Simulation summary

DFT (LDA) run on Co2NiSi6 [Immm], (100) surface, 5.6 Å film (remark: doubtful: it includes the strain energy of another functional's geometry) finished: E_surf = 2.03 J m-2
DFT (r2SCAN) run on As4 Ge1 Si1 Zn2 [I-4], In on the Si site, site fraction 1/4 finished: substitutional energy = 0.45 eV
DFT (r2SCAN) run on (100) Ga1 Ge1 Mn1 surface [P4/nmm], film thickness 9.9 Å finished: D(E) averaged from about 0.2 eV below to about 0.2 eV above EF = 0.478 states/eV per atom, near-EF spin polarization = -13.31 %, maximum spin magnetic moment on a single atom = 3.406 μ_B
WC run on Co1 Ge6 Ni2 [Immm] finished: D(E) averaged from about 0.4 eV below to about 0.4 eV above EF = 0.394 states/eV per atom
DFT (LDA) run on ordered In₀.₇₅Ga₀.₂₅N [P6₃mc], neutral antisite In on the Ga sublattice, 32-atom supercell finished: average nearest-neighbor outward relaxation at the defect site = 0.145 Å, displacement d_max of the most displaced host atom = 0.155 Å
DFT (PBE) run on WTiN2 [P-3m1], (10-10) surface, 4.9 Å film finished: D(E) averaged from about 0.2 eV below to about 0.2 eV above EF = 0.511 states/eV per atom
DFT (PBE) run on Al8 C3 Ge3 [Cm] finished: formation energy = 0.11 eV/atom
hybrid DFT (HSE06) run on Al1 Ga2 In3 Se6, freestanding sheet (remark: doubtful) finished: electron affinity = 3.80 eV